Simulation summary

When Sc3Au2Ga3 in Cmcm is calculated with r2SCAN, the states at the Fermi level per eV per atom of its element (Sc 3d) is 0.75, the states at the Fermi level per eV per atom of its element (Au 5d) is 0.088, the states at the Fermi level per eV per atom of its element (Ga 4s) is 0.016 and the states at the Fermi level per eV per atom of its element (Ga 4p) is 0.32.

When SrMnP₂O₇ in No. 14 is calculated with HSE06, the theoretical band gap is 5.44 eV.